DFT results

C$_{13}$H$_{16}$AgBrN$_{2}$ in P$\bar{1}$ by r²SCAN+rVV10 → V/N 10 Å³ per atom
Li$_{4}$MnSi$_{2}$S$_{7}$ in Cc by r2SCAN meta-GGA → heat of formation -1.2 eV per atom
Mn$_{2}$Pd$_{4}$InSn in R$\bar{3}$m by r2SCAN meta-GGA → bulk modulus 139 GPa
CuSn(NH$_{3}$)$_{2}$(OH)$_{6}$ in P$\bar{1}$ by r²SCAN+U+rVV10 → E_above_hull 12 meV atom⁻¹, density 3.19 g/cc, ΔE$_{f}$ with SOC -0.942 eV per atom
ScV$_{2}$Ga$_{4}$ in I4/mmm by r2SCAN meta-GGA → average QTAIM charge of Sc 1.50 e, average QTAIM charge of V 0.68 e, average QTAIM charge of Ga -0.72 e
OsY6I10 in P-1, 189Os Mössbauer spectrum by r²SCAN+rVV10 → δ(Os) relative to the ¹⁸⁹Ir source -2.86 mm/s
Ba$_{3}$CrU$_{2}$O$_{9}$ in Cm by r²SCAN+U → 5p-projected electron count per Ba site in the occupied bands 5.9, DOS-weighted average of E − E$_{VBM}$ over occupied Ba 5p states -13.76 eV, 3d-projected electron count per Cr site in the occupied bands 4.0, DOS-weighted average of E − E$_{VBM}$ over occupied Cr 3d states -3.72 eV, 6d-projected electron count per U site in the occupied bands 1.6, DOS-weighted average of E − E$_{VBM}$ over occupied U 6d states -5.44 eV
Ta$_{5}$Nb$_{6}$Rh in Cmmm by r2SCAN meta-GGA → CIELAB lightness 83, a* 1, CIE 1976 b* coordinate 5, chroma C* 5
C$_{11}$H$_{8}$Br$_{2}$N$_{4}$ in Cc by r²SCAN+rVV10 → shortest H–N bond length 1.01 Å, shortest C–H bond length 1.08 Å, shortest C–N bond length 1.28 Å, shortest C–C bond length 1.38 Å, shortest C–Br bond length 1.90 Å
La$_{3}$CuGe in C2/m by r2SCAN meta-GGA → partial DOS of La 5d states at E$_{F}$ per eV and La atom 0.87, partial DOS of La 4f states at E$_{F}$ per eV and La atom 0.095, partial DOS of Cu 3d states at E$_{F}$ per eV and Cu atom 0.078, partial DOS of Ge 4s states at E$_{F}$ per eV and Ge atom 0.024, partial DOS of Ge 4p states at E$_{F}$ per eV and Ge atom 0.29
BaW$_{3}$O$_{9}$ in Pmma by r²SCAN+U → 5p-projected electron count per Ba site in the occupied bands 5.9, barium 5p band centre (filled states only, Fermi level at zero) -13.14 eV, 5d-projected electron count per W site in the occupied bands 3.2, tungsten 5d band centre (filled states only, Fermi level at zero) -6.20 eV, 2p-projected electron count per O site in the occupied bands 4.9, oxygen 2p band centre (filled states only, Fermi level at zero) -5.32 eV
C$_{10}$H$_{12}$I$_{2}$N$_{2}$ in P$\bar{1}$ by r²SCAN+rVV10 → V/N 12 Å³ per atom